Task: estimate the rev-vdW-DF2 result for the reaction Ru(Me-amd)(CO)* → Ru(CO)* + Me-amd* on Ru(0001) (Me-amd: N,N'-dimethylacetamidinate).
Answer: d_TS(Ru-N), breaking bond 3.60 angstrom, abs(ν_imag) at the TS, rigid slab 87 cm⁻¹, net adsorbate charge at the transition state from Bader analysis -0.71 e and zero-point energy contribution to the forward activation barrier -0.02 eV